First-principles data

When tantalum replacing yttrium (Ta_{Y}) in AlB2-type YB2 (1 out of 8) is calculated with DFT (PBEsol), the substitutional energy is -0.75 eV.